First-principles data

With HSE06 on r2SCAN geometries, we obtain for an O atom (bonded to 2 In and 1 Zn; to 3 In without the defect; 1.62 Å from the defect) at an O vacancy (charge +2; the missing O was bonded to 1 In, 1 Ga and 1 Zn; nearest metals Zn at 2.4 Å, In at 2.5 Å, Ga at 2.7 Å, Zn at 3.0 Å and In at 3.2 Å) in low-density a-InGaZnO4 (ρ = 5.53 g/cm³) (remark: such values missed their lab check; a learned potential made the glass) a ¹⁷O C_Q of -5.84 MHz.
With LAK on r2SCAN geometries, we obtain for an O atom (bonded to 1 In and 2 Ga; 3.96 Å from the defect) at an O vacancy holding one H (charge -1; as H on metal; the missing O was bonded to 4 In; nearest metals In at 2.1 Å, In at 2.3 Å, In at 2.3 Å, In at 2.6 Å and Ga at 3.1 Å) in amorphous ternary oxide containing indium and gallium in a mole ratio of 1 to 1 (remark: such values missed their lab check; a learned potential made the glass; it may ionize in a larger cell; metals trap two of the electrons, and in HSE06 such forms are almost never as stable as charge +1) a ¹⁷O C_Q of 5.70 MHz.
With HSE06 on r2SCAN geometries, we obtain for an O atom (bonded to 4 In; 3.39 Å from the defect) at an O vacancy (charge 0; the missing O was bonded to 3 In and 1 Ga; nearest metals In at 1.9 Å, In at 2.2 Å, In at 2.5 Å, Ga at 3.1 Å and Ga at 3.5 Å) in amorphous ternary oxide containing indium and gallium in a mole ratio of 3 to 1 (remark: such values missed their lab check; a learned potential made the glass; it may ionize in a larger cell; includes a lasting rearrangement of the glass) a ¹⁷O C_Q of -2.17 MHz.
With HSE06 on r2SCAN geometries, we obtain for an O atom (bonded to 1 In and 2 Ga; 3.19 Å from the defect) at interstitial H (charge +1; as a hydroxyl; nearest metals Ga at 2.4 Å, Ga at 2.4 Å, Ga at 2.7 Å, Ga at 2.8 Å and Ga at 3.2 Å) in amorphous In-Ga-Zn-O (In:Ga:Zn = 1:2:1) (remark: such values missed their lab check; a learned potential made the glass; includes a lasting rearrangement of the glass) a ¹⁷O C_Q of 5.68 MHz.